First-principles data

Formula; Symmetry; System; Method; Remark; Fractional contribution to the kinetic energy of the mode from one aluminum atom located 2.04 Å from the defect carbon
zinc-blende AlAs; F-43m; C on As's site next to a vacancy of As, charge +2, Cs symmetry, local vibrational mode: the 6th highest of 8, in a phonon gap; DFT (r2SCAN); the structure may be metastable in r2SCAN; 0.03